* tungsten semicarbide (W2C) [P-31m], Ge dopant on a C site, lowest of the nonequivalent sites, elemental-reference or zero-vacancy-energy bounds for the rich limits, equilibrium with other compounds disregarded: optB86b-vdW on r2SCAN geometries (remark: not checked against measurements) defect formation energy of dissolved Ge, W-rich chemical potentials, bulk Ge reference 4.49 eV, defect formation energy of dissolved Ge, C-rich chemical potentials, bulk Ge reference 4.65 eV
* IrO2 [P42/mnm], In on O's site: RPBE on r2SCAN geometries (remark: not checked against measurements) heat of solution of indium (references: bulk In, O2) 5.52 eV
* Ta2AlC [P63/mmc], Pd dopant on a C site: r2SCAN (remark: not checked against measurements) heat of solution of palladium (references: bulk Pd, diamond-phase carbon) 7.32 eV
* MoN [Pnma], Ge on Mo's site, rich limits set by the pure elements or spontaneous vacancies, ignoring other compounds: RPBE on r2SCAN geometries (remark: not checked against measurements; the perfect host can distort, which makes this less sure) defect formation energy of dissolved Ge, Mo-rich chemical potentials, bulk Ge reference 3.33 eV, defect formation energy of dissolved Ge, N-rich chemical potentials, bulk Ge reference 2.89 eV
* molybdenum monocarbide (MoC) [P-6m2], Ge dopant on a C site, rich limits from the elemental reference phases or the onset of spontaneous vacancy formation, neglecting secondary compound phases: r2SCAN (remark: not checked against measurements) defect formation energy of dissolved Ge, Mo-rich chemical potentials, bulk Ge reference 3.51 eV, defect formation energy of dissolved Ge, C-rich chemical potentials, bulk Ge reference 3.94 eV
* RuTi [Pm-3m], Si dopant on a Ru site, rich limits from the elemental reference phases or the onset of spontaneous vacancy formation, neglecting secondary compound phases: r2SCAN (remark: not checked against measurements) defect formation energy of dissolved Si, Ru-rich chemical potentials, bulk Si reference 1.07 eV, defect formation energy of dissolved Si, Ti-rich chemical potentials, bulk Si reference -0.63 eV
* Mo3Al [Pm-3n], Ga dopant on a Mo site: r2SCAN (remark: not checked against measurements) defect formation energy of dissolved Ga, chemical potentials fixed by bulk Ga and bulk Mo 1.31 eV
* WN [Pm-3m], In on W's site: PBEsol on r2SCAN geometries (remark: not checked against measurements) defect formation energy of dissolved In, chemical potentials fixed by bulk In and bulk W 3.98 eV
* additional magnesium atom in the amorphous SnO2 matrix, q = +2, midgap Fermi level, mean over the most stable site in each supercell: DD-PBE0 on r2SCAN geometries (remark: not checked against measurements; a learned potential made the glass) solution energy relative to a free Mg atom -8.46 eV
* titanium silicocarbide (Ti3SiC2) [P63/mmc], Be interstitial: PBEsol on r2SCAN geometries (remark: not checked against measurements) heat of solution of Be from bulk beryllium 0.39 eV
* amorphous-phase CaMgSi2O6, one triplet O2 molecule, guest in the most stable position of one cell, its centre 1.71 Å from the nearest atom of the empty glass, nearest guest–host pair O–Ca at 2.46 Å: PBE0-D3(BJ) on r2SCAN+rVV10 geometries (remark: not checked against measurements; a learned potential made the glass; bonds of the glass change; the search can miss sites where the gas takes an electron or reacts) insertion energy (from the gas phase, negative when bound) 0.75 eV
* ruthenium monosilicide (RuSi) [Pm-3m], Co dopant on a Si site: RPBE on r2SCAN geometries (remark: not checked against measurements; a structure wasn't relaxed in its final electronic state; may not be converged with the cell's size) defect formation energy of dissolved Co, chemical potentials fixed by bulk Co and bulk Si 1.16 eV
* Ni2Si [Pnma], S trapped at a vacancy of Si, S next to 9 Ni, including the vacancy's formation, S taken from S2 gas, removed Si referred to the pure element: r2SCAN+rVV10 on rescaled r2SCAN geometries (remark: not checked against measurements) dissolution energy neglecting zero-point vibrations 1.11 eV, dissolution energy with r2SCAN zero-point correction 1.14 eV
* wolfram (W) [Im-3m], Ca substitutional: optB86b-vdW on r2SCAN geometries (remark: not checked against measurements) heat of solution of Ca from bulk calcium 2.89 eV
* titanium disilicide (TiSi2) [Cmcm], Hf dopant on a Ti site: optB86b-vdW on r2SCAN geometries (remark: not checked against measurements) defect formation energy of dissolved Hf, chemical potentials fixed by bulk Hf and bulk Ti 0.20 eV
* rhodium monosilicide (RhSi) [Pnma], Mn dopant on a Si site, rich limits from the elemental reference phases or the onset of spontaneous vacancy formation, neglecting secondary compound phases: PBEsol on r2SCAN geometries (remark: not checked against measurements) defect formation energy of dissolved Mn, Rh-rich chemical potentials, bulk Mn reference 1.03 eV, defect formation energy of dissolved Mn, Si-rich chemical potentials, bulk Mn reference 2.80 eV